At the PBEsol+D3(BJ) level, Ag2CuSbSe4 [I-42m] (in the unit cell of Ag2CuSbS4) shows a DOS near EF (about ±0.2 eV) of 0.169 states/eV per atom. At the HSE06 level, antiperovskite manganese copper nitride [Pm-3m] (remark: not the ground state) shows a DOS near EF (about ±0.2 eV) of 0.125 states/eV per atom, a DOS spin polarization near EF of -40.33 % and a maximum local spin moment of 3.652 μB. Measurements on Mn3CuN (tetragonal, P4/mmm) find an ordered moment of 2.85 μB (for Mn, Mn I and II sites, approximate).